Calculated properties

r²SCAN gives Si substituting for Sb in Rh4Zn3Sb [I4/mmm] (1 in 4) a ΔE_sub of -1.09 eV.
r2SCAN+D3(BJ)-ATM predicts that Ag replacing Pd (13-fold site) in Pd3Ge [I4/mcm, no. 140] (on 1 of 24 sublattice sites) has a mean density of states in a window of roughly ±0.4 eV centred on E_F of 0.282 states/eV per atom.
LDA+U predicts that Rh replacing Cu in Cu2CaO3 [Pmmn, no. 59] (dopant: Rh, 12.5%) has a mean density of states in a window of roughly ±0.4 eV centred on E_F of 0.456 states/eV per atom.
PBEsol gives Ga2CdZn2La2 [C2/m, no. 12] a cell volume per atom of 21.6 Å^3/atom.
r²SCAN gives the (100) Ni5Ta surface [C2/m, no. 12] (7.6 Å thick layer) a mean density of states in a window of roughly ±0.2 eV centred on E_F of 1.169 states/eV per atom.
HSE06 gives Pb replacing Al in sodalite-type Al6Ca4O13 (on 1 of 12 sublattice sites) an a of 8.843 Å, an average of the 4 shortest interatomic distances from the doping site of 2.173 Å and a volumetric strain based on volume per atom of 1.511 %.
LDA predicts that ordered Sn0.375Ge0.625Se [Cm, no. 8] has a calculated band gap of 0.67 eV.
r²SCAN gives Ti3B2 [P4/mbm, no. 127] a mean density of states in a window of roughly ±0.4 eV centred on E_F of 0.929 states/eV per atom.
PBEsol gives N replacing O in AuNi3O [Pm-3m, no. 221] (on 1 of 7 sublattice sites) a ΔE_sub of 0.19 eV.
r²SCAN gives the (110) Rh2NbCa surface [P4/mmm, no. 123] (11.1 Å thick layer) an average distance from each atom to its closest neighbor of 2.720 Å, a slab thickness d between the centres of the outermost atoms of 10.01 Å and a separation of the closest pair of atoms of 2.511 Å.
MACE-MPA-0+D3(BJ) (machine-learned potential) gives AlSiCN [P3m1] a bulk elastic modulus of 216 GPa.
optB86b-vdW gives Al3Pt2Rh [P4/mmm, no. 123] (remark: doubtful: it includes the strain energy of another functional's geometry) an E_f of -0.96 eV atom⁻¹.
LDA gives the (001) Zn4Ag surface [C2/m, no. 12] (11.6 Å thick layer) an E_vac − E_F of 4.04 eV.
r²SCAN predicts that the (001) InMgCa surface [P4/nmm, no. 129] (16.4 Å thick layer) (remark: doubtful) has a surface energy γ of 0.52 J/m^2.
PBEsol gives MgSb2 [Cmce, no. 64] an E_f of -0.12 eV atom⁻¹.
r2SCAN+SOC gives a neutral Se vacancy defect (site 1 of 3) in ZnSc6Se5 [C2/m, no. 12] (36-atom simulation cell) a mean density of states in a window of roughly ±0.4 eV centred on E_F of 0.422 states/eV per atom.